Calculated properties

Sr2HgAsSb [Cmc21] was studied in HSE06, where its computed bandgap equals 0.5 eV. As measured, Mg0.5Zn0.5O (alloy) has a band gap of 4.5 eV (film, metastable solid solution). Within HSE06, MgZnO2 [C2/m] (+3% biaxial strain in the (001) plane, other dimensions held) is found to have a computed bandgap of 3.5 eV. Within HSE06, Pt2Cu3 [R-3m, rhombohedral] (lattice parameters set to Co2Cu3 values) is found to have a computed bandgap of 0.0 eV. Sr2AuAl [R3m] (on the lattice of Sr2RhAl) was studied in HSE06, where its computed bandgap equals 0.0 eV.